When the reaction Ru(C2H5)Cp(CO)2* → Ru(C2H5)Cp(CO)* + CO* on Ru(0001) precovered with 1.9 (Cp) per nm² (slab cell with a surface area of 1.59 nm²) is calculated with harmonic transition-state theory on RPBE//rev-vdW-DF2 (remark: may be too fast, as any rise to the separated fragments isn't counted), the log₁₀ of the reaction probability per gas-surface collision at 300 °C, without blocking by the layer is -8.3.